Crystal  Space group  System  Functional  Remark  Ballistic conductance per width G/W at -0.2 eV relative to the Fermi level [G₀/nm]  Ballistic conductance per width G/W at -0.1 eV relative to the Fermi level [G₀/nm]  Ballistic conductance per width G/W at +0.1 eV relative to the Fermi level [G₀/nm]  Ballistic conductance per width G/W at +0.2 eV relative to the Fermi level [G₀/nm]
TaN  Fm-3m  self-supporting film (orientation (110), thickness 0.47 nm), 3 atomic layers thick, [1-10] transport direction, T = 300 K  r2SCAN meta-GGA  not checked against measurements; magnetic here, unlike the bulk, perhaps spuriously; functionals differ widely on its moments; another spin state competes  7.26  7.12  7.07  6.90